Computed values

formula	symmetry	system	method	remark	result
MnCo2Ge	Fm-3m	Pt substituting for Ge, 1 in 8	LDA (VWN)	doubtful: the result may owe much to the strain of another method's geometry	spin polarisation near the Fermi level 23.48 %; net spin moment of the cell 39.05 μB
Rh4NiZn	#12	(010)-oriented surface, 3.9 Å film	DFT-r2SCAN	-	spin polarisation near the Fermi level -41.13 %; largest spin moment on one atom 1.106 μB
Sr2CoO2Cl2	#139	-	DFT-r2SCAN	-	spin polarisation near the Fermi level -41.62 %; largest spin moment on one atom 2.419 μB
Sr2IrO3	-	slab cut parallel to the (100) plane, about 7 Å thick (on the ordered crystal's own axes), with Cu for the outermost Ir	DFT-PBEsol	doubtful	spin polarisation near the Fermi level 33.46 %; largest spin moment on one atom 0.244 μB